Simulation summary

As$_4$BGaIn$_2$ [I$\bar{4}$2m, No. 121] by r²SCAN -> crystal density 5.559 g/cc, mean NN distance 2.301 Å, a 5.628 Å, lattice constant c 11.50 Å, average of the 4 shortest interatomic distances from the B site 2.133 Å
Ag$_2$CaI$_4$ [C2/m, No. 12] by r²SCAN -> crystal density 4.794 g/cc, mean NN distance 2.823 Å, a 14.55 Å, cell parameter along the b axis 4.628 Å, lattice constant c 7.987 Å, conventional-cell β 100.5 deg
Ni$_3$Si$_2$Ti [P$\bar{6}$m2, No. 187] by r²SCAN -> crystal density 6.430 g/cc, mean NN distance 2.400 Å, a 4.109 Å, lattice constant c 4.948 Å, average of the 11 shortest interatomic distances from the Ti site 2.558 Å
Pb$_3$STe$_3$Zn [R3m, No. 160] by PBEsol -> crystal density 6.496 g/cc, mean NN distance 2.639 Å, a 8.604 Å, lattice constant c 13.18 Å, average of the 4 shortest interatomic distances from the Pb site 3.045 Å
Al$_4$Co$_2$Ir [R$\bar{3}$m, No. 166] by r²SCAN -> crystal density 7.417 g/cc, mean NN distance 2.424 Å, a 4.082 Å, lattice constant c 19.46 Å, average of the 14 shortest interatomic distances from the Ir site 2.667 Å
Co$_2$MnPt [P4/mmm, No. 123] by PBEsol -> crystal density 13.16 g/cc, mean NN distance 2.536 Å, a 3.610 Å, lattice constant c 3.562 Å, average of the 12 shortest interatomic distances from the Co site 2.541 Å
O$_6$Pb$_2$TaZr [Fm$\bar{3}$m, No. 225] by r²SCAN -> crystal density 9.361 g/cc, mean NN distance 2.194 Å, a 8.219 Å, average of the 12 shortest interatomic distances from the Pb site 2.906 Å
Cd2Al2S2Se3 [P-3m1] by r2SCAN+D3(BJ) -> crystal density 4.636 g/cc, mean NN distance 2.409 Å, a 3.884 Å, lattice constant c 15.90 Å, average of the 6 shortest interatomic distances from the Cd site 2.729 Å